Calculated properties

| Crystal | Symmetry | Theory | Remark | ΔHf [eV atom⁻¹] |
|---|---|---|---|---|
| Hf3PtS4Te4 | R3m | BEEF-vdW | doubtful: it includes the strain energy of another functional's geometry | -0.97 |
| Sr3Pd3Ga2Sn | Cm | SevenNet-l3i5 (machine-learned potential) | - | -0.65 |
| ordered PbGe0.4Sn0.6 | Imm2 | DFT (r2SCAN) | - | 0.17 |
| Mn5Ga | Cmmm | DFT (LDA) | doubtful: it includes the strain energy of another functional's geometry | -0.04 |
| ordered Ba0.25Ca0.75O | Pm-3m | DFT-PBEsol | - | -2.76 |
| RuCoCu2Al6 | P3m1 | AM05 | - | -0.37 |
| V3NiN | Pm-3m | BEEF-vdW | - | -0.50 |
| ordered K0.5Na0.5NbO3 | Amm2 | hybrid DFT (HSE06) | - | -2.64 |
| LaY3Ag2 | P4/mmm | DFT (r2SCAN) | - | -0.21 |
| Sr4MgO5 | I4/mmm | OFR2 | doubtful: it includes the strain energy of another functional's geometry | -2.67 |
| In7As3Bi4 | R3m | PET-OMAD-S (machine-learned potential) | - | -0.02 |
| SnGeSi4 | P-3m1 | DFT-PBEsol | - | 0.09 |